{"compound": "O dangling bond (backed by one Al and one H) with added H near the interface of amorphous Al2O3 on monolayer WSe2", "system": "1.9 Å into the amorphous Al2O3 from interface 2", "method": "r2SCAN+rVV10", "remark": "one site in one model; includes a wider rearrangement of the stack; a lower structure may be missing; not checked against measurements", "binding energy (positive if bound) relative to interstitial H 4.8 Å into the amorphous Al2O3 (Fermi level at the VBM of monolayer WSe2) [eV]": 0.80, "binding energy (positive if bound) relative to interstitial H 4.8 Å into the amorphous Al2O3 (Fermi level at mid-gap of monolayer WSe2) [eV]": 0.80, "binding energy (positive if bound) relative to interstitial H 4.8 Å into the amorphous Al2O3 (Fermi level at the CBM of monolayer WSe2) [eV]": 0.52}